Simulation summary

DFT-HSE06 run on Sc2Mo3O12 in R-3c finished: theoretical band gap = 5.11 eV
an optimally tuned hybrid with spin-orbit coupling run on InAsO4 in Pbcn finished: theoretical band gap = 4.39 eV
r²SCAN+rVV10 run on BaYSn2Se in P4/nmm finished: theoretical band gap = 0.00 eV
DFT-r2SCAN run on Th3PaC4 in Cm finished: theoretical band gap = 0.00 eV
DD-RSH-CAM with spin-orbit coupling run on Na3SrTaO5 in P-1 finished: theoretical band gap = 7.53 eV
DFT-r2SCAN run on MoFeAs2 in P21/m finished: theoretical band gap = 0.00 eV
DFT-HSE06 run on ThTe2 in P-62m finished: theoretical band gap = 0.00 eV
r²SCAN+rVV10 run on K5LaBi4Te10 in C2/m finished: theoretical band gap = 1.81 eV
DFT-HSE06 run on CsSi3BP4 in P1 finished: theoretical band gap = 2.14 eV
DFT-HSE06 run on Rb3NbO4 in P213 finished: theoretical band gap = 5.10 eV
DD-r²SCANH with spin-orbit coupling run on Li3CuHgZnSnSiS8 in P2 finished: theoretical band gap = 2.86 eV
DFT-HSE06 run on K3LuH6 in P21/c finished: theoretical band gap = 4.24 eV